- orthorhombic LiGaH4 (lithium gallium hydride) (Cmcm, No. 63): r2SCAN total releasable H2 content by weight 5.00 %